Calculated properties

Crystal, Symmetry, Case, Method, Remark, Defect formation energy [eV]
CdO, "F-43m, cubic", "neutral Cd self-interstitial, 32-atom host supercell, O-rich regime", revPBE, doubtful: it includes the strain energy of another functional's geometry, 4.77
rock-salt CZr, -, "neutral O interstitial, 32-atom host supercell, C-rich regime", DFT (PBEsol), -, 0.56
Au7Cu, "Fm-3m, cubic", "neutral N interstitial, 32-atom host supercell, Au-rich regime", PET-OMat-S (machine-learned potential), -, 2.95
GeSiO4, P21, "neutral O vacancy (site 1 of 4), 24-atom cell, from the pure elements", SevenNet-0 (machine-learned potential), -, 5.19
Si9Ge3N16, P1, "neutral N vacancy (site 3 of 16), 28-atom cell, from the pure elements", PET-OMat-S+D3(BJ) (machine-learned potential), -, 5.37
GeO8Sn3, "P2/m, monoclinic", "neutral Ge-on-Sn antisite (site 1 of 2), supercell size: 24 atoms, reference: pure elements", r2SCAN meta-GGA, doubtful: it includes the strain energy of another functional's geometry, 0.77
Ga2AlAs3, P3m1, "neutral As-on-Al antisite, 24-atom cell, from the pure elements", MACE-MPA-0+D3(BJ) (machine-learned potential), -, 1.87
Li2Se, "Immm, orthorhombic", "neutral Se vacancy defect, (110) biaxial strain ε = +0.5%, 24-atom cell, Li-rich limit", DFT (PBE), -, 0.69